Within PBEsol, Se at the P position (SeP) (next to 3 Al and 1 In) in InAl2P2As in P3m1 (x_Se = 12.5%) (remark: doubtful) is found to have a net spin magnetization integrated over the cell of 0.333 Bohr magnetons and a maximum atom-resolved spin moment of 0.011 Bohr magnetons.

Al at the Ge position (AlGe) (site 2 of 2) in HfZrGe2O8 in I-4 (1/4 substitution) was studied in PBEsol, where its net spin magnetization integrated over the cell equals 0.997 Bohr magnetons and its maximum atom-resolved spin moment equals 0.105 Bohr magnetons.